- corundum-type In2O3 (No. 167), Lu_In defect, sublattice concentration 1/12: PBEsol substitution energy -4.69 eV
- In3GaAl2Sb6 (No. 3), Tl_In defect (site 1 of 2), sublattice concentration 1/6: LDA (remark: doubtful: it includes the strain energy of another functional's geometry) substitution energy 0.55 eV
- TiVMo6 (P4/mmm), Zr substituting for V, 1 in 4: r²SCAN substitution energy 0.75 eV
- AgAlTe2 (No. 122), Mo_Ag defect, sublattice concentration 1/8: r2SCAN+D3(BJ) substitution energy 2.79 eV
- Zr3SnN (No. 63), Ge_Sn defect, sublattice concentration 1/6: r2SCAN+SOC (remark: doubtful: it includes the strain energy of another functional's geometry) substitution energy -0.55 eV
- Cu4In3AlSe8 (No. 1), Pb_In defect (site 1 of 3), sublattice concentration 1/6: r2SCAN+SOC (remark: doubtful: it includes the strain energy of another functional's geometry) substitution energy 1.37 eV
- MnFe2Ge3 (No. 65), Al_Ge defect (site 2 of 2), sublattice concentration 1/18: SevenNet-0 (machine-learned potential) substitution energy -0.47 eV
- La2ScTaO7 (Imma), Sn substituting for Sc, 1 in 4: r2SCAN+rVV10 substitution energy 6.82 eV
- layered LiNbO2, Se_O defect, sublattice concentration 1/16: vdW-DF (remark: doubtful: it includes the strain energy of another functional's geometry) substitution energy 5.51 eV
- L12 VCo3, Pt_V defect, sublattice concentration 1/8: r2SCAN+SOC substitution energy 2.16 eV
- TaMoTe4, Sb_Te defect (site 2 of 4) in a sheet, sublattice concentration 1/24: HSE06 (remark: doubtful: it includes the strain energy of another functional's geometry) substitution energy 1.10 eV
- MgPt2Zn2Ga2 (No. 166), Al_Pt defect, sublattice concentration 1/8: PBEsol substitution energy 1.98 eV